{"formula": "delafossite copper gallium oxide", "sg": "#166", "case": "point defect Rh_Cu, 14.3% Rh", "xc": "LDA+U", "remark": "doubtful", "total spin magnetic moment of the cell [Bohr magnetons]": 0.128, "maximum local spin moment [Bohr magnetons]": 0.117}
{"formula": "Ag3PSe4", "sg": "#31", "xc": "DFT-PBEsol", "G_VRH [GPa]": 12.20, "isotropic Young's modulus in the Voigt–Reuss–Hill (VRH) scheme [GPa]": 33.71, "polycrystalline Poisson's ratio ν (Hill average)": 0.382, "aggregate compressional wave velocity VP [km/s]": 3.269, "polycrystalline shear wave velocity [km/s]": 1.429, "θD^el [K]": 168.2}
{"formula": "Sr3Sc4O9", "sg": "R3", "case": "Sn substituting for Sc (site 2 of 4), 1 in 8", "xc": "DFT-r2SCAN", "substitutional energy [eV]": 6.8}
{"formula": "LaZrTaN3", "sg": "#11", "xc": "DFT-r2SCAN", "lattice parameter along the a axis [Å]": 5.803, "b [Å]": 3.317, "length of lattice vector c [Å]": 8.569}
{"formula": "AuCuIn", "sg": "#107", "xc": "DFT-r2SCAN", "V/N [Å^3/atom]": 17}
{"formula": "Au2SnBi (11-20)", "sg": "#187", "case": "8.9 Å film", "xc": "MS-PBEl", "remark": "doubtful: it includes the strain energy of another functional's geometry", "γ_surf [J m-2]": 0.5}
{"formula": "HgBiAs", "sg": "P3m1", "xc": "PET-OMat-S (machine-learned potential)", "remark": "doubtful: it relaxed to a cell whose proportions differ from the given one's by over 8%", "min. optical phonon freq. at Γ (imag. as negative) [cm-1]": 49.03}
{"formula": "BaEuH2Cl2", "sg": "Imma", "xc": "vdW-DF2", "bulk elastic modulus [GPa]": 37}